First-principles data

r2SCAN+rVV10 predicts that a surface O atom (bonded to H and 2 Zn; accepting an H bond from O; 0.1 Å above the adsorbate-free surface's top heavy atom) beside the adsorbed product of the step O-H* + Ta(NMe2)5 → O-Ta(NMe2)4* + HNMe2 on hydroxylated (0001) slab of wurtzite ZnO (bridging OH: 5.6 nm⁻²) (surface coverage 0.92 nm⁻²) (remark: the slab has an unscreened polarization field; the product may have lower forms) has a bond length O-H of 0.96 Å, a shortest bond length O-Zn of 2.03 Å, a longest bond length O-Zn of 2.10 Å and a hydrogen-bond length from H to its acceptor (accepted from O) of 1.87 Å.
HSE06 on r2SCAN geometries gives a Ga atom (bonded to 4 O; 3.36 Å from the defect) at an O vacancy (charge +2; the missing O was bonded to 3 In; nearest metals In at 2.0 Å, In at 2.3 Å, In at 2.4 Å, Ga at 3.1 Å and Ga at 3.4 Å) in amorphous 3:2:1 indium-gallium-zinc oxide (remark: such values missed their lab check; a learned potential made the glass; the sign means little, as η is near 1) a quadrupole coupling C_Q of ⁷¹Ga of 9.8 MHz.
transition-state theory on RPBE gives a single Ru adatom on a 2-ML pseudomorphic Ag film on Ru(0001) (remark: not checked against measurements; the adatom is metastable, as it's lower once it enters or rearranges the surface; the added element's arrangement is assumed; the prefactor is assumed, and may be tenfold off; only a scale, as the barrier is under 3 kT) a rate per path of exchange with a surface atom (25 °C) of 6.2e+12 s⁻¹, a rate per path of exchange with a surface atom (100 °C) of 7.8e+12 s⁻¹, a rate per path of exchange with a surface atom (250 °C) of 1.1e+13 s⁻¹ and a rate per path of exchange with a surface atom (400 °C) of 1.4e+13 s⁻¹.
r2SCAN+rVV10 predicts that zinc and silicon co-doped AlN, hexagonal BN-like polymorph with planarity enforced, 16.7% and 16.7% of cation sites respectively (wz (0001) in-plane lattice, ε<sub>∥</sub> = +1%, 1 SQS, Al<sub>32</sub>Zn<sub>8</sub>Si<sub>8</sub>N<sub>48</sub>) has an effective coordination number of N of 3.4 and a mean bond length of N of 1.822 Å.
DD-r2SCAN + one-dimensional multiphonon theory with HSE06 coupling gives the Al-vacancy pair (AlSi–VN) in beta-silicon nitride [P6<sub>3</sub>/m, hexagonal] (3-fold Si-coordinated N site, mean distance 1.73 Å, total magnetic moment 1 μB for q = +1 and 0 μB for q = 0) (remark: one charge is never the lowest (negative U); from an extrapolated curve; such values missed their lab check badly, and real capture can be far faster) a direct multiphonon capture cross-section at 300 K (hole capture at charge 0) of 4.8e-16 cm².
r2SCAN ΔSCF on r2SCAN+rVV10 geometries predicts that a C atom (in C4H12N2Ti; bonded to 3 H and N; one of 4 alike) of the adsorbed product of the step Ti(NMe2)3* → Ti(NMe2)2* + NMe2* (earlier: Ti(NMe2)4 dissociates at its bond to NMe2) on clean W(110) (surface coverage 0.88 nm⁻²) (remark: not checked against measurements; the product may have lower forms) has a core-level C 1s binding-energy shift (relative to C bonded to 3 H and N in gaseous Ti(NMe2)4, a mean over 8 such atoms, after adding the adsorbate-free surface's work function) of -0.43 eV, an initial-state part of the C 1s shift (relative to C bonded to 3 H and N in gaseous Ti(NMe2)4, a mean over 8 such atoms, after adding the adsorbate-free surface's work function) of 1.70 eV and a final-state (screening) part of the C 1s shift (relative to C bonded to 3 H and N in gaseous Ti(NMe2)4, a mean over 8 such atoms, after adding the adsorbate-free surface's work function) of -2.13 eV.
DD-r2SCAN predicts that the As-vacancy pair (AsSi–VC) in 4H-silicon carbide (hk configuration, Si(h) and C(k) sites, total magnetic moment 1 μ_B for q = 0 and 0 μ_B for q = -1) (remark: the carrier moves to other atoms on the way, and a lower barrier may exist; such barriers missed their lab check, and real ones can be far lower) has a Marcus capture barrier (hole capture at charge -1) of 1.81 eV.
DFT (PBEsol) gives diffusion of the pair of substitutional Ni and a vacancy on Ti sites along the (131) twin boundary in C54 TiSi2 (cell setting with a < b < c) (remark: not checked against measurements; a path might leave an antisite behind; a lower path may exist) a migration barrier (along [10-1]) of 3.53 eV, a migration barrier (in the plane, perpendicular to [10-1]) of 4.49 eV, a migration barrier in the easiest direction minus the bulk's of -0.53 eV and a migration barrier in the easiest direction minus the bulk's, plus the segregation energy of -1.91 eV.
rev-vdW-DF2 predicts that the dissociation of adsorbed SiH<sub>2</sub>I<sub>2</sub> into adsorbed SiH<sub>2</sub>I and adsorbed I on the Si-terminated (10-12) surface of NbSi<sub>2</sub> precovered with 5.2 I per nm² (cell cross-section 1.53 nm^2) (remark: this method missed its lab check on clean surfaces' barriers; a lower path, on which other bonds change too, may exist) has an energy of the transition state relative to the gas-phase reactant of 0.38 eV.
HISS predicts that an O vacancy near the interface of amorphous HfO2 on amorphous Al2O3 (3.0 Å into the amorphous HfO2 from interface 1, at a site bonded to 3 Hf, Fermi level at the VBM of amorphous HfO2, against O2 molecules) (remark: one site in one model; not converged with the cell's size; a lower structure may be missing; not checked against measurements) has a formation energy (charge +2) of -2.79 eV.
TASK predicts that interstitial H near the interface of Si3N4 on the polar faces of Al0.25Ga0.75N (2.0 Å into the amorphous Si3N4 from interface 2, the N face, (000-1), of Al0.25Ga0.75N against Si3N4, bonded to 1 N at charge +1, bonded to 1 N at charge -1) (remark: one site in one model; includes a wider rearrangement of the stack; the defect moves or rebonds away from this site; the H stays a proton, with its electrons on the stack's own atoms; not converged with the cell's size; the same calculation in HSE06 missed its lab check) has a transition level above valence band of Al0.25Ga0.75N (+1/-1) of 2.13 eV.
dielectric-dependent r2SCAN hybrid on r2SCAN geometries predicts that Co interstitial at the 90° Shockley partial dislocation in Ge (germanium) [Fd-3m, cubic] (Burgers vector 1/6⟨112⟩, line along ⟨110⟩, glide plane (111), core structure: glide set, with the double-period reconstruction, one defect per 16.1 Å of line) (remark: the same calculation in r2SCAN missed its lab check in Si; an electronic state is unsure) has a binding energy to the dislocation (positive if they attract, Fermi level at mid-gap, charge -1 at the core and +1 in the bulk) of 0.36 eV.